1. Cu2La3Si3 (space group Cmcm): DFT (r2SCAN) average energy of a set of vacancies 1.33 eV
2. Al6Cu6Mg (space group Immm): DFT (r2SCAN) average energy of a set of vacancies 0.79 eV
3. Al3Hf2Li (space group R-3m): DFT (r2SCAN) average energy of a set of vacancies 2.14 eV
4. Ta3Tb2Si4 (space group P2_1/c): DFT (r2SCAN) average energy of a set of vacancies 2.83 eV